Ir2SnPb3 in Pn-3m, cubic, [001]–[110] shear strain: +4.5% / r2SCAN meta-GGA / shear stress τ 0.747 GPa
TiSnPtS6 in P3m1, trigonal, [1-100]–[11-20] shear strain: +5.4% / optB88-vdW / shear stress τ 2.863 GPa